First-principles data

Cd6SeSTe4 [P3, trigonal], ε_[1-100] = -2.4%, uniaxial
functional: PBE0@PBE
calculated smallest direct gap: 1.718 eV